Calculated properties

At the r2SCAN ΔSCF on r2SCAN+rVV10 geometries level, a Br atom (in a molecule with no bond to the surface; bonded to Ti; one of 4 alike) of intact adsorbed TiBr4 on amorphous SiO2 with 4.1 OH per nm² (coverage 0.69 per nm²) (remark: its lab check passed, but had no case like this; one small patch, and a learned potential made the glass; the surface is metastable, as it has a lower form) shows a core-level Br 3d5/2 binding energy (from the vacuum level of the adsorbate-free surface, calibrated to one measured line) of 75.31 eV.